DFT results

formula, case, theory, remark, result
amorphous HfO2 with a surface OH density of 6.7 nm⁻², "I atom (bonded to C, and to Hf of the surface) of intact adsorbed EtI, adsorbed at an areal density of 0.84/nm²", PBEsol ΔSCF on r2SCAN+rVV10 geometries, "its lab check passed, but had no case like this; one small patch, and a learned potential made the glass", "core-level I 3d5/2 binding energy (from the vacuum level of the adsorbate-free surface, calibrated to one measured line) 625.35 eV"
third intermediate in the aqueous cleavage of the Si-N bond of Si(NHSiH3)(NH2)2-NHSiH3 (a cluster model of silicon nitride) by HF with H3O⁺, "3 further explicit waters, etchant at 1 mol/L, its parts already together, associative path; at this point: adduct", B3LYP-D4/C-PCM, -, Si-N distance (bond to the leaving group) 1.800 Å